- monoclinic hafnia, Ti_Hf–C_O center, charge -1, spin 1/2, on the O site with 4 Hf at a mean 2.20 Å, about C1 symmetry, nucleus: O with 3 Hf at 2.09 to 2.22 Å and 1 Ti at 2.36 Å, 2.64 Å from the atom with the most spin: r2SCAN on HSE06 geometries (remark: this charge is never the stable one) nuclear quadrupole coupling constant of ¹⁷O -1.14 MHz, net spin within the atom's Voronoi cell 0.027 electrons
- corundum (aluminum oxide), Ge_Al–Ge_Al center, charge +1, spin 1/2, about C3 symmetry, nucleus: O with 3 Al at 1.85 to 2.00 Å and 1 Ge at 1.89 Å, 1.89 Å from the atom with the most spin, mean of 3 alike: HSE06 (remark: this charge is never the stable one; the sign means little, as η is near 1) nuclear quadrupole coupling constant of ¹⁷O 2.78 MHz, asymmetry parameter η 0.98